Relaxed structures from a DFT study of one Cr atom on free-standing monolayer 1T-HfS2 with one S vacancy in the upper face

They can include metastable forms and reference structures, such as a clean host or a free molecule. Learned potentials proposed many of the starting structures, and made any amorphous part.

A slab (Hf16S31), relaxed in r2SCAN+rVV10:
47
Lattice="14.5334 0 0 -7.2667 12.5863 0 0 0 17" pbc="T T F"
S 7.264 2.137 6.938
S -3.644 8.416 6.938
S 3.639 8.416 6.938
S 5.427 5.262 7.023
S 9.102 5.262 7.023
S -0.002 8.411 6.987
S 7.264 8.444 7.022
S -1.827 11.572 6.988
S 1.823 11.572 6.988
S 3.555 2.084 7.105
S 10.974 2.084 7.105
S -1.743 5.229 7.106
S 1.738 5.229 7.106
S -5.452 11.654 7.105
S 5.448 11.654 7.105
Hf 5.52 1.083 8.422
Hf 9.009 1.083 8.422
Hf -1.859 7.432 8.422
Hf 1.854 7.432 8.422
Hf -3.604 10.453 8.423
Hf -0.002 10.518 8.382
Hf 3.599 10.453 8.423
Hf 3.638 4.229 8.475
Hf 7.264 4.229 8.465
Hf 10.891 4.228 8.475
Hf 5.451 7.37 8.464
Hf 9.078 7.37 8.464
Hf 7.264 10.511 8.475
Hf 2.087 0.921 8.748
Hf 12.442 0.921 8.748
Hf -0.002 4.54 8.75
S 7.264 0.007 9.872
S -0.002 0.099 9.877
S -1.759 3.141 9.877
S 1.754 3.141 9.877
S 5.458 3.17 9.892
S 9.07 3.17 9.892
S -3.636 6.334 9.891
S 3.631 6.335 9.891
S 7.264 6.324 9.91
S -5.442 9.463 9.891
S -1.799 9.481 9.872
S 1.794 9.481 9.872
S 5.438 9.463 9.891
S -0.002 6.501 10.062
S -3.481 12.527 10.062
S 3.476 12.527 10.062
